Ti substituting for Sc at the coincidence interface of Al3Sc(111) with N-terminated wurtzite AlN(000-1), one solute atom per 1.16 nm², matched at 4:13 surface cells, rotated by 13.9°, AlN strained by 3.2% and 3.2% / r2SCAN meta-GGA (remark: not checked against measurements; an idealized interface, with no sites tried inside the AlN; the conductor would break within itself first; the fracture surfaces are metastable) / free-surface segregation energy from a substitutional site in bulk Al3Sc (negative if bound), solute on the Al3Sc fracture surface: -0.22 eV